DFT results

CaLa₄S₅ in I4/m, #87 was studied in r2SCAN+rVV10, where its nearest neighbours (Ca–S) equals 2.83 Å and its nearest neighbours (La–S) equals 2.92 Å. Sc3CoGa3 in C2/m was studied in r2SCAN, where its states at the Fermi level equals 0.50 per eV per atom. Tutton salt Rb₂Zn(SO₄)₂·6H₂O was studied in r2SCAN, where its distance to the next valence band equals 0.00 eV. MnTeCl₆ in C2/m, #12 was studied in r2SCAN+U+rVV10, where its mean electron mass equals 1.10 m_e. Within r2SCAN, Ba₅Zn₂(BO₃)₄F₂ in C2/c, #15 is found to have a mean Bader charge (Ba) of 1.65 e, a mean Bader charge (Zn) of 1.33 e, a mean Bader charge (B) of 2.39 e, a mean Bader charge (O) of -1.56 e and a mean Bader charge (F) of -0.85 e. Within r2SCAN, Sc₂FeSn₂ in C2/m, #12 is found to have an energy of formation of -0.42 eV/atom. Sn₃Te₂S₂ in C2/m, #12 was studied in r2SCAN+rVV10, where its elastic constant (C11) equals 80.2 GPa, its elastic constant (C12) equals 24.5 GPa, its elastic constant (C13) equals 18.8 GPa, its elastic constant (C22) equals 68.1 GPa, its elastic constant (C23) equals 21.4 GPa and its elastic constant (C33) equals 68.9 GPa. Within r2SCAN+rVV10, TcSe3O4 in Pm is found to have an electrons per atom (filled shells, Tc 4d) of 4.2, a band centre from the valence band top (filled shells, Tc 4d) of -5.32 eV, an electrons per atom (filled shells, Se 4p) of 3.6, a band centre from the valence band top (filled shells, Se 4p) of -2.99 eV, an electrons per atom (filled shells, O 2p) of 4.7 and a band centre from the valence band top (filled shells, O 2p) of -2.96 eV. CsEuInTe₃ in Cmcm, #63 was studied in r2SCAN+rVV10, where its sizes of spin moments (with spin-orbit coupling, Eu) equals 6.81 μB. MgZrCuAg in F4̄3m, #216 was studied in r2SCAN, where its calculated band gap equals 0.00 eV. Within r2SCAN+rVV10, BaYCuTeSe₂ in Cmcm, #63 is found to have an electron density of states mass of 0.75 m_e, an effective density of conduction states at 300 K of 1.6e+19 per cm³, a distance to the next conduction band of 0.42 eV, a hole mass of 0.53 m_e, a hole density of states mass of 0.72 m_e and an effective density of valence states at 300 K of 1.5e+19 per cm³. Within r2SCAN, Rb₂Ca₂(SO₄)₃ in P2₁3, #198 is found to have an energy above hull of 2 meV/atom, a cohesive energy of 4.82 eV/atom and a density of 3.00 g/cm³. TiNbTe₄ in P2/m, #10 was studied in r2SCAN+rVV10, where its elastic constant (C44) equals 16.8 GPa, its elastic constant (C55) equals 16.6 GPa, its elastic constant (C66) equals 35.1 GPa, its elastic constant (C15) equals -6.1 GPa, its elastic constant (C25) equals 6.3 GPa and its elastic constant (C35) equals 0.0 GPa. Within r2SCAN, NbCo in Cmcm, #63 is found to have a states at the Fermi level of 0.41 per eV per atom. ZnBeS2 in Pna21 was studied in r2SCAN, where its bulk over shear modulus equals 1.77, its longitudinal sound speed equals 6.69 km/s, its transverse sound speed equals 3.80 km/s, its mean sound speed equals 4.22 km/s, its Debye temperature equals 491 K and its minimum lattice thermal conductivity equals 1.2 W/(m K). Within r2SCAN+rVV10, Mo₂SeS₃ in P3m1, #156 is found to have a mean Bader basin volume (Mo) of 12.7 Å³, a mean Bader basin volume (Se) of 22.9 Å³ and a mean Bader basin volume (S) of 21.2 Å³.